DFT results

tetragonal CdGeNa2O4 [I-4], neutral germanium antisite on the sodium site (Ge_Na) (site 1 of 2), 40-atom cell, from the pure elements
functional: r²SCAN
defect formation energy: 4.08 eV

monoclinic MnO4Pd [P2_1/c], neutral palladium vacancy (V_Pd), 36-atom cell, from the pure elements
functional: BEEF-vdW
remark: doubtful: it includes the strain energy of another functional's geometry
defect formation energy: 3.32 eV

orthorhombic HKSn (100) surface [Ama2], 9.3 Å film
functional: r²SCAN
EA: 2.84 eV

tetragonal Al6IrNiRu4 [P4mm], neutral ruthenium vacancy (V_Ru) (site 4 of 4), 48-atom cell
functional: r²SCAN
electronic DOS in a window of about ±0.4 eV centered on the Fermi energy: 0.491 states/eV per atom

trigonal AgGaZn (11-20) surface [P3m1], 4.4 Å film
functional: r2SCAN+D3(BJ)-ATM
γ_surf: 0.97 J/m^2

V3GaN [Cmcm], neutral Ga vacancy, 30-atom cell, from the pure elements
functional: PET-OMAD-S (machine-learned potential)
defect formation energy: 2.61 eV

cubic InTa3 [Pm-3n]
functional: r2SCAN+rVV10
electronic DOS in a window of about ±0.4 eV centered on the Fermi energy: 1.150 states/eV per atom

monoclinic Nb2S10Sn3 [C2/m], ultrathin sheet, 1 layer
functional: r2SCAN+D3(BJ)
ionization potential (IP): 5.84 eV